Q: What does r²SCAN give for TiRu6Si5 (space group Cmmm) (-1% uniaxial strain along [010])?
A: The maximum distance from Ru to its first-shell neighbors is 3.034 Å and the strain averaged over the two transverse directions is 0.329 %.

Q: What does LDA give for CaAlBr<sub>6</sub> (space group Fm-3m, cubic)?
A: The near-Fermi-level density of states (DOS, window half-width ≈ 0.2 eV) is 0.824 states/eV per atom.

Q: What does HSE06+D3 give for TeBr3 (space group Cm)?
A: The volume per atom is 36.9 Å³ per atom.

Task: estimate the r²SCAN result for SrBrCl (space group Cmmm).
Answer: volume per atom 36.3 Å³ per atom